DFT results

compound	symmetry	system	theory	remark	E_f [eV]
monoclinic W4NbTa2	Cm, no. 8	neutral niobium antisite on the tantalum site (Nb_Ta) (14-fold site), 28-atom host supercell, chemical potentials taken from the elemental phases	r2SCAN+D3(BJ)	-	0.03
trigonal Mg6Ba2Ge3	P31m, no. 157	neutral magnesium vacancy (V_Mg) (10-fold site), 33-atom host supercell, chemical potentials taken from the elemental phases	PBEsol	-	1.16
Sc4PS4	I4/m	neutral P vacancy, 36-atom cell, from the pure elements	r2SCAN+rVV10	-	3.24
hexagonal Cr3HfGe2	P6_3/mmc, no. 194	neutral chromium vacancy (V_Cr) (7-fold site), 36-atom host supercell, chemical potentials taken from the elemental phases	PBEsol	doubtful	0.14